Simulation summary

r2SCAN+rVV10 gives F8PbTh [No. 82] a mass density of 6.69 g/cm3, a formation energy with respect to competing phases of 73 meV/atom and a cohesive energy of 4.88 eV/atom.